Computed values

Calculations on HfNb$_{8}$B$_{12}$ (Immm) with DFT-r2SCAN yield an unscreened Drude plasma frequency ħω_p of 4.64 eV, a lowest of the three principal unscreened plasma energies of 3.98 eV, a lowest plasmon energy of 22.59 eV, a solar absorptance at zero transmittance of 41 %, a daylight transmittance of a 10 nm film of 23 % and a spectral width of the hyperbolic regime of 0.00 eV.

Calculations on FrRbVS3 (C2/m) with r2SCAN+rVV10 yield an effective electron mass at 19° to the a* axis of 2.2 m_e, an electron effective mass in a direction tilted 19 degrees from the c axis of 5.2 m_e and an electron effective mass along b of 13 m_e.